1. MnPd₂Pt₂Ni₃ (I4mm), 1/1 superlattice: DFT-PBEsol formation energy -0.11 eV per atom
2. germanium disulphide (GeS₂) (I4̄2d): MACE-MPA-0 (machine-learned potential) formation energy -0.32 eV per atom [observed: GeS2 (phase not stated): formation enthalpy -125.4 kJ/mol (298 K)]